First-principles data

BCsS2 [R-3c] by r2SCAN+rVV10 shifted to the HSE06 gap => n_⊥c (λ = 589 nm) 2.07, index of refraction along c at a wavelength of 589 nm 1.72
Ag2CuSr3 [Pnma] by r²SCAN => resistivity–mean free path product along the worst axis 61.2 ×10⁻¹⁶ Ω m²
MgNbPt6 [P4/mmm] by r²SCAN => reflectance at a wavelength of 450 nm 65 %, reflectance at a wavelength of 550 nm 60 %, reflectance at a wavelength of 633 nm 56 %, reflectance at a wavelength of 650 nm 57 %
AuPt2Zr [I4/mmm] by r²SCAN => shear elastic modulus 85.7 GPa, modulus of elasticity in tension 227 GPa, Poisson's coefficient ν 0.32, theoretical density 16.7 g/cm^3, hydrostatic bulk modulus 213 GPa, universal elastic anisotropy (A_U) 0.43
HfMoO6Ta [P-31c] by r2SCAN+U => VB1–VB2 splitting in the spin channel of the VBM 0.11 eV
Sr2Pt4ZnGe3 [P-4m2] by r²SCAN => avg. Bader vol. (Sr) 17.6 Å³, avg. Bader vol. (Pt) 24.4 Å³, avg. Bader vol. (Zn) 13.8 Å³, avg. Bader vol. (Ge) 16.5 Å³
As2Co2O5 [P-1] by r2SCAN+U shifted to the HSE06 gap => refractive index at 589 nm for light polarized at 32° to b 1.99, n at 589 nm along the indicatrix axis 55° from the crystallographic c axis 2.01, n(589 nm) at 36° from the a axis 2.04
Cs2RbFeCl6 [Fm-3m] by r2SCAN+U+rVV10 => zz component of the Cl electric-field-gradient tensor in its principal axis system 9.47 ×10²¹ V/m², asymmetry parameter of the electric field gradient at Cl 0.00, magnitude of the Cl quadrupole coupling constant 18.7 MHz, highest ν_NQR(Cl) 9.35 MHz